* Zn<sub>3</sub>SeTe<sub>2</sub> (P3m1, no. 156): DFT (PBEsol) hole effective mass (harmonic mean over directions) 0.181 m_e, arithmetic mean of the Voigt and Reuss shear moduli 24.95 GPa, VRH Young's modulus 64.87 GPa, elastic stiffness constant C<sub>11</sub> 92.66 GPa, elastic stiffness constant C<sub>12</sub> 36.89 GPa
* MgCl<sub>2</sub> (Pmma, no. 51), free-standing 2D crystal, thickness of 2 layers: rev-vdW-DF2 hole effective mass (harmonic mean over directions) 1.101 m_e